crystal & symmetry & system & method & remark & result \\
\hline
isolated Bi adatom at the A-type step (square microfacet) of Pd(111) & - & - & transition-state theory on r2SCAN+rVV10 with PBEsol's prefactor & this method missed its lab check on barriers; the slab's magnetism may be an artefact; only a scale, as the barrier is under 3 kT & rate per path of hopping on the terrace (250 °C) 1.4e+11 s⁻¹; rate per path of hopping on the terrace (400 °C) 2.3e+11 s⁻¹ \\
wurtzite AlN & P63mc & Ge on Al's site next to O on N's site, charge -1, spin 1/2, about C1 symmetry, nucleus: Al with 1 O at 1.84 Å and 3 N at 1.90 to 1.96 Å, 2.77 Å from the atom with the most spin & HSE06 & this charge is never the stable one; the isotropic part lacks core polarization & principal ²⁷Al hyperfine value (smallest in size) 54.8 MHz; principal ²⁷Al hyperfine value (middle in size) 55.3 MHz; principal ²⁷Al hyperfine value (largest in size) 86.6 MHz \\
(101) surface of α-cristobalite SiO2 with 4.9 F/nm² & - & ligand transfer F* + SnCl4 → Cl* + SnFCl3, which hands Cl to a top Si atom (originally bonded to 3 O and 1 F), cell area 1.63 nm² & ωB97M-V//r2SCAN+rVV10 with a CCSD(T) cluster correction & not checked against measurements & adsorption energy before reaction (negative if bound) -0.37 eV; reaction energy (from the separated reactants to the separated products) 0.92 eV; reaction energy (from the separated reactants to the adsorbed products, before desorption) 0.47 eV; desorption energy of the gaseous product 0.46 eV \\
chlorine-passivated Si0.5Ge0.5(100)-2×1 surface (one Cl on each dimer atom) & - & O atom (bonded to O, and to Si of the surface; O-O 1.51 Å, O-surface Si 1.66 Å) of intact adsorbed O2, surface coverage 0.82 nm⁻² & PBEsol ΔSCF on r2SCAN+rVV10 geometries & not checked against measurements; one random arrangement of the alloy; at best metastable, as a reacted form is lower; a bond of the surface opens; less sure, as electrons probably drifted into a level that the hole pulls down & core-level O 1s binding-energy shift (relative to O bonded to 2 H in gaseous H2O) -2.32 eV \\
rhombohedral bismuth(III) telluride & No. 166 & N interstitial & DD-RSH-CAM & a lower state may be missing; spin-orbit coupling matters here, and is left out; this method missed its lab check & transition level above valence band (0/-1) 0.01 eV; transition level below conduction band (0/-1) 0.68 eV \\
amorphous InGaZnO_x (In/Ga/Zn molar ratio 1/3/6) & - & O atom (bonded to 4 Zn; 3.85 Å from the defect) at interstitial H (charge +1; as a hydroxyl; nearest metals Zn at 2.3 Å, Ga at 2.5 Å, Ga at 2.6 Å, Zn at 2.7 Å and Ga at 3.1 Å) & r2SCAN & such values missed their lab check; a learned potential made the glass & quadrupole coupling C_Q of ¹⁷O -1.08 MHz; field-gradient asymmetry η 0.21 \\
TS for inward diffusion of H into the stepped Rh(211) surface & - & H overlayer of 9.9 nm⁻² (7/cell), least-bound adatom between its lowest-energy sites at depth ≤ 2.15 Å and at 2.15–4.3 Å, the rest remaining on the surface & rev-vdW-DF2 & - & height of H above the clean surface's top atoms -2.49 Å; distance from H to the nearest Rh 1.68 Å; distance from H to the nearest other H of the layer 4.00 Å; Bader charge of H -0.10 e \\
fluorinated m-HfO2(-111) slab with F coverage of 18.3 nm⁻² & - & one impact of a neutral 25 eV Cl atom, normal incidence aimed 1.14 Å from F and 1.30 Å from Hf, these being 1.0 Å above and 0.5 Å below the top respectively, slab at 0 K & PBEsol on r2SCAN geometries & not checked against measurements; one trajectory, not a mean; too near zero to tell its sign & lasting energy change (of the relaxed slab and whatever left it, at rest, over the untouched slab and the free projectile) 0.01 eV \\
loss of one H atom from adsorbed CH3CH2CH2CH to the Ir(100) surface, leaving CH3CH2CH2C* and H* & - & - & rev-vdW-DF2 & not checked against measurements & reaction energy (each species adsorbed separately) -0.82 eV \\
SiH2(OH)-SiH3 + H2O2 + F⁻ in water, oxidation at the Si-Si bond (cluster model of silicon) & - & 3 extra explicit H2O, preassociated etchant at 1 mol/L, multistep oxidation & r2SCAN-D4/SMD//B3LYP-D4 & this method missed its lab check & Gibbs energy barrier at 25 °C (largest rise from the reactants or any minimum reached first) 51.6 kJ/mol; log10 of the Eyring rate per bond in s⁻¹ (25 °C, 1 mol/L of preassociated etchant) 3.8 \\
MoSi2 & I4/mmm & Ca migration by the vacancy mechanism, on Si's site, paired with a vacancy of Si & PBEsol on r2SCAN geometries & not checked against measurements; activation energies built on it missed their lab check & migration barrier (within the (001) plane) 1.29 eV; upper bound on the migration barrier (in all three dimensions) 2.20 eV; top of the highest hop in which the guest moves (above the lowest guest-vacancy pair) 0.32 eV \\
bare a-Al2O3 surface & - & recoil ejection of O from the surface, PKA: outermost O with 2 O–Al bonds to the surface, E_PKA = 11.21 eV, direction: outward normal, cell: 1.11 nm², temperature: 0 K, one trajectory & r2SCAN molecular dynamics & a learned potential made the glass & gain in potential energy (at 4.73 fs) 1.40 eV; gain in potential energy (at 10.04 fs) 4.15 eV; gain in potential energy (at 15.4 fs) 6.14 eV; gain in potential energy (at 23.35 fs) 7.36 eV; gain in potential energy (at 32.5 fs) 8.02 eV; gain in potential energy (at 44.69 fs) 8.62 eV \\
diffusion of the pair of substitutional Ge and a vacancy on Ni sites in bulk CsCl-type NiAl & - & - & RPBE & not checked against measurements & migration barrier 2.45 eV \\
Cd-doped GaAlAs2 (P-4m2, 3.12% of Ga sites substituted, 3.4×10²⁰ cm⁻³) & - & atomically ordered alloy, neutral dopants on a regular lattice, r2SCAN cell of the dopant-free crystal, SOC off & r2SCAN & the same calculation in HSE06 missed its lab check & rise of the absorption edge (undoped host with as many holes in rigid bands) 0.169 eV; optical effective mass (undoped host with as many holes in rigid bands) 0.467 m_e; unscreened plasma energy (undoped host with as many holes in rigid bands) 1.00 eV \\
In-Zn-O in the amorphous phase (In:Zn at. ratio 1:1) & - & In atom (bonded to 5 O; 2.20 Å from the defect) at an O vacancy (charge +2; the missing O was bonded to 2 In and 2 Zn; nearest metals In at 2.2 Å, Zn at 2.3 Å, Zn at 2.5 Å, In at 2.7 Å and Zn at 2.9 Å) & LAK on r2SCAN geometries & such values missed their lab check, which had only other elements; a learned potential made the glass; includes a lasting rearrangement of the glass; the sign means little, as η is near 1 & quadrupole coupling C_Q of ¹¹⁵In 295 MHz \\
Pca2₁ ZrO2 with 12.5% Sc on cation sites, compensated by vacancies on 3.12% of O sites & - & (001) film, +2% biaxial strain, Zr28Sc4O62 SQS cell, homogeneous polarization switching with polar and spacer layers interchanged & r2SCAN+rVV10 & the polar phase is strongly distorted & mean travel of the anions relative to the cations 0.404 Å; effective charge of an anion over its travel -1.88 e \\
H interstitial near the interface of pseudomorphic Al0.25Ga0.75As with GaAs(001) & - & 2.8 Å into the Al0.25Ga0.75As from interface 1, bonded to 1 As + 1 Ga at charge +1, bonded to 1 Al at charge -1, Fermi level at the VBM of GaAs, against H2 molecules & HSE06 & one site in one model; not checked against measurements & formation energy (charge 0) 2.03 eV; formation energy (charge -1) 2.14 eV \\
the reaction CH3OH* → CH3* + OH* on Mo(321) precovered with 6.3 Br per nm² & - & 1.11 nm² cell & harmonic transition-state theory on RPBE//rev-vdW-DF2 & a structure isn't fully relaxed; the layer rearranges into a higher form than its reference, and a lower one may exist; a lower path, on which other bonds change too, may exist; any barrier to entering the layer is left out & log10 of the reaction probability per collision from the gas (300 °C, if the layer doesn't block it) -9.9 \\
adsorbate-free Ta (110) facet & - & C atom (in C3H9Si; bonded to 3 H and Si) of reacted SiMe3Cl (split into C3H9Si (on Ta) and Cl (on Ta)), surface coverage 0.81 nm⁻² & PBEsol ΔSCF on r2SCAN+rVV10 geometries & its lab check passed, but had no case like this; other products may be lower & core-level C 1s binding energy (from the Fermi level, calibrated to one measured line) 283.87 eV \\
reaction Cu(Me-amd)* → Cu* + Me-amd* on Al-terminated θ-CuAl2(001) precovered with 6.2 C2H5 per nm² & - & 1.46 nm² cell, Me-amd: N,N'-dimethylacetamidinate & RPBE//rev-vdW-DF2 & the surface itself rearranges; the layer rearranges into a higher form than its reference, and a lower one may exist; the layer has a lower arrangement that the search missed; the barrier may be far too high, as the path may not begin at the reactant's lowest pose; the saddle has no imaginary mode on a rigid slab; the reactant is unbound in this method, so this means little & activation barrier from the adsorbed reactant 0.49 eV \\
a shorted capacitor of wurtzite Al0.86B0.14N (0001) between Pt(111) electrodes & - & 8 cation planes thick, ordered alloy with zigzag chains of the rarer cation, fcc Pt strained to fit the film, abrupt single-domain model & RPBE on r2SCAN+rVV10 geometries & the same calculation in r2SCAN+rVV10 missed its lab check; an electrode reconstructed; includes any change in the interface's bonding & change in the electron barrier on polarization switching (pointing away from the electrode minus toward it) 0.03 eV \\
otherwise clean Ge(001)-(2×1) surface & - & reaction PCl2* → PCl* + Cl* (decomposition of an adsorbed fragment; the group's Cl moves to a surface Ge atom that is two bonds from its site, and its P atom bonds to a surface Ge atom that is bonded to its site) at neighbouring atoms of two dimers in one row (Ge-PCl2 and Ge-Cl), surface supercell of 2.56 nm² & HSE06-D3(BJ)//r2SCAN+rVV10 & r2SCAN+rVV10 missed its lab check on barriers; a spin crossing wasn't calculated & activation barrier 0.76 eV; reverse barrier 1.19 eV \\
monoclinic zirconium oxide & No. 14 & vacancy–Ti defect pair (V_O–Ti_Zr), charge 0, spin 1, on the O site with 3 Zr at a mean 2.09 Å, about C1 symmetry, nucleus: Zr with 6 O at 2.03 to 2.26 Å, 3.39 Å from the atom with the most spin & PBEsol on HSE06 geometries & not checked against measurements & quadrupole coupling eQVzz/h of ⁹¹Zr -47.2 MHz \\
bare W(110) & - & band of the antisymmetric W-C stretch of C bonded to O and three W (mixed with the skeletal bend at C bonded to O and three W; the lower in wavenumber of 2 such; one mode per cell) at the reacting site after the step Mo(CO)6 → Mo(CO)5* + CO*, 1.1 nm² cell & r2SCAN+rVV10 & not checked against measurements; the product may have lower forms & infrared intensity (per cell, field normal to the surface) 0.4 km/mol \\
gas-phase dissociative electron attachment e⁻ + BMe2(NiPr2) → BMe(NiPr2)⁻ + CH3 & - & - & PBE0-D3(BJ)//ωB97X-D3(BJ) & not checked against measurements & thermochemical threshold energy at 0 K 4.32 eV \\
Ti(CH3)Cl3* → Ti(CH2)Cl3* + H* over Al-terminated Al3Ti(110) in the presence of 5.7 C2H5 per nm² & - & A = 1.4 nm² & rev-vdW-DF2 & the layer rearranges into a higher form than its reference, and a lower one may exist; a lower path may have been missed & C-H distance in the transition state (breaking bond) 1.67 Å; magnitude of the transition state's imaginary frequency (rigid slab) 1208 cm-1; zero-point correction to the forward barrier -0.19 eV \\
near-interface Ga dangling bond with three As back-bonds at Al2O3/In0.5Ga0.5As(110) & - & 1.2 Å into the In0.5Ga0.5As from interface 1, the upper (110) face of In0.5Ga0.5As against Al2O3, total charge -1, reaction: Ga-H + H in a bond of the channel → bare Ga + H2 & r2SCAN + harmonic transition-state theory & one path at one site in one model; the bonds that change differ from those named; only H's modes are counted; no tunnelling; not checked against measurements & kinetic isotope effect on the forward rate, hydrogen over deuterium (at 125 °C) 2.1; kinetic isotope effect on the forward rate, hydrogen over deuterium (at 400 °C) 1.7; kinetic isotope effect on the reverse rate, hydrogen over deuterium (at 125 °C) 4.2; kinetic isotope effect on the reverse rate, hydrogen over deuterium (at 400 °C) 2.7 \\
amorphous form of InGaZnO4 & - & Ga atom (bonded to 4 O; 3.86 Å from the defect) at an O vacancy with one H 2.1 Å away (charge -1; as H on metal; the missing O was bonded to 1 Ga and 2 Zn; the metals nearest to the vacant site are Zn at 1.4 Å, Ga at 1.6 Å, Zn at 2.8 Å, Zn at 3.4 Å and Zn at 3.6 Å) & HSE06 on r2SCAN geometries & such values missed their lab check; a learned potential made the glass; metals trap two of the electrons, and in HSE06 such forms are almost never as stable as charge +1 & quadrupole coupling C_Q of ⁷¹Ga -17.0 MHz \\
Nb (niobium metal) & No. 229 & substitutional P (Nb site) at the 1/2⟨111⟩ dislocation of edge character, Burgers vector b = 1/2⟨111⟩, ξ = ⟨112⟩, glide on (110), linear defect density of 1 per 8.0 Å & PBEsol & - & distance from P to its nearest atom (in the bulk) 2.78 Å; Löwdin charge of P (in the bulk) -0.24 e \\
A-lanthanum(III) oxide & - & Sr–Hf defect pair (Sr_La–Hf_La), charge 0, on the O site with 4 La at 2.37 to 2.45 Å, atom: Hf with 6 O at 2.08 to 2.20 Å, part of the defect & r2SCAN ΔSCF & such values missed their lab check, which had only other elements; the frozen core may make Hf's shifts 10 to 20% too large & core-level Hf 4f binding-energy shift (relative to Hf on La's site at charge +1) -0.14 eV; initial-state part of the Hf 4f shift (relative to Hf on La's site at charge +1) -0.14 eV; final-state (screening) part of the Hf 4f shift (relative to Hf on La's site at charge +1) 0.00 eV \\
amorphous Ga-Zn oxide (Ga:Zn = 1:1) & - & O atom (bonded to 1 Ga and 2 Zn at 1.84 to 2.01 Å), defect-free, quenched sample 6 & LAK on r2SCAN geometries & such values missed their lab check; a learned potential made the glass & quadrupole coupling C_Q of ¹⁷O 2.40 MHz \\
C-doped AlSb (F-43m, 2.7×10²⁰ cm⁻³, 1.56% of Sb sites substituted) & - & regular array of uncharged dopant atoms, r2SCAN+rVV10-optimized cell of the undoped host, spin-orbit effects omitted & TASK on r2SCAN geometries & the same calculation in HSE06 missed its lab check & calculated change in the band gap on doping (between the host-like band edges) -0.035 eV \\